formula & symmetry & system & theory & result \\
\hline
orthorhombic CoNiAl2 & Cmcm, #63 & (001) biaxial strain, ε = +1% & DFT-PBE & longest Al–neighbour distance in the first coordination sphere 2.906 Å; out-of-plane strain ε⊥ for the (001) orientation -0.610 % \\
orthorhombic YScAl2N4 & Pmm2, #25 & (100) biaxial strain, ε = -0.75% & DFT-PBE & longest Al–neighbour distance in the first coordination sphere 2.285 Å; out-of-plane strain ε⊥ for the (100) orientation 0.306 % \\
Co2Au2In3Al3 & Pm & -1.2% biaxial strain in the (001) plane & DFT-PBE & longest Al–neighbour distance in the first coordination sphere 3.021 Å; out-of-plane strain ε⊥ for the (001) orientation 1.575 % \\
TaAlF5 & Immm & +4.5% biaxial strain in the (001) plane & PBE+D3(BJ) & longest Al–neighbour distance in the first coordination sphere 1.875 Å; out-of-plane strain ε⊥ for the (001) orientation -0.803 % \\
Ga3AlP3As & Cm & +1.6% biaxial strain in the (001) plane & DFT-PBE & longest Al–neighbour distance in the first coordination sphere 2.475 Å; out-of-plane strain ε⊥ for the (001) orientation -1.410 % \\
Ga3Al3Sb3Bi2As & Cm & at 6 GPa & DFT-PBE & longest Al–neighbour distance in the first coordination sphere 2.678 Å; ΔV/V -9.972 % \\
Ga4AlAs5 & Cm & +2% uniaxial strain along [010] & DFT-PBE & longest Al–neighbour distance in the first coordination sphere 2.501 Å; mean transverse normal strain -0.465 % \\
η2-AlCu & C2/m & -1.2% biaxial strain in the (100) plane & DFT-PBE & longest Al–neighbour distance in the first coordination sphere 3.068 Å; out-of-plane strain ε⊥ for the (100) orientation 0.655 % \\
TbAl4 & Imma & -1% biaxial strain in the (001) plane & DFT-PBEsol & longest Al–neighbour distance in the first coordination sphere 3.113 Å; out-of-plane strain ε⊥ for the (001) orientation 0.532 % \\
orthorhombic Ga2AlN3 & Imm2, #44 & -1% strain applied along the [010] axis & DFT-r2SCAN & longest Al–neighbour distance in the first coordination sphere 1.895 Å; mean transverse normal strain 0.242 % \\
monoclinic AgCuAl & C2/m, #12 & (001) biaxial strain, ε = -1.5% & DFT-r2SCAN & longest Al–neighbour distance in the first coordination sphere 2.863 Å; out-of-plane strain ε⊥ for the (001) orientation 2.199 % \\
monoclinic Cr2AlAs & P21, #4 & (100) biaxial strain, ε = -1.5% & DFT-PBEsol & longest Al–neighbour distance in the first coordination sphere 2.985 Å; out-of-plane strain ε⊥ for the (100) orientation 1.049 % \\
orthorhombic Ga3AlN4 & Amm2, #38 & - & DFT-PBEsol & longest Al–neighbour distance in the first coordination sphere 1.907 Å \\
monoclinic GaAl7N8 & Cm, #8 & at a pressure of 5 GPa & DFT-PBEsol & longest Al–neighbour distance in the first coordination sphere 1.895 Å; ΔV/V -2.352 % \\
monoclinic In2GaAl2P5 & Cm, #8 & (001) biaxial strain, ε = -2% & DFT-PBE & longest Al–neighbour distance in the first coordination sphere 2.395 Å; out-of-plane strain ε⊥ for the (001) orientation 1.607 % \\
La2AlInGeSi & Imm2 & +0.75% uniaxial strain along [100] & DFT-PBEsol & longest Al–neighbour distance in the first coordination sphere 2.442 Å; mean transverse normal strain -0.229 % \\